Computed values

## ZnGePSb (Cc)
DFT-HSE06 results
mean Ge–neighbor distance (4 nearest neighbors): 2.493 Å

## Al₆N₃P₂As (Pm)
MS-PBEl results
remark: doubtful: it includes the strain energy of another functional's geometry
enthalpy of formation: -0.7 eV atom⁻¹

## LaFePdSb₂ (P4/nmm)
DFT-PBEsol results
enthalpy of formation: -0.7 eV atom⁻¹

## ScZrP₂ (R3̄m)
HSEsol results
computed energy band gap: 0.0 eV